Computed values

Q: What does r2SCAN give for an O atom (neighbours Zn at 1.92 Å (which has 4 O), Zn at 2.01 Å (3 O), In at 2.07 Å (5 O), In at 2.42 Å (5 O)) in InGaZnO4 in a low-density amorphous state at 5.24 g/cm³ (sample 1, generated by quenching, no defect introduced) (remark: not checked against measurements; a learned potential made the glass)?
A: The O 1s BE shift (initial state only) vs. mean O BE of the defect-free film is -0.32 eV.